DFT results

- tetragonal KTlTe2 (space group I4/mcm): PET-OMat-S (machine-learned potential) atomic volume 37 Å³/atom
- Nb13Rh3 (space group Amm2), Au substituting for Rh (next to 12 Nb and 2 Rh), 1 in 6: BLYP (remark: doubtful: it includes the strain energy of another functional's geometry) substitution energy E_sub 0.9 eV
- cubic TiMnIrZn(110) slab (space group F-43m), 6.3 Å film: DFT (r2SCAN) (remark: doubtful) DOS near E_F (about ±0.2 eV) 0.599 states/eV per atom, spin polarisation near the Fermi level -24.24 %, largest atomic spin magnetic moment 4.104 μB
- tetragonal Ru4FeIr4 (space group I4/mmm): hybrid DFT (HSE06) net magnetic moment μ 0.1 μB/atom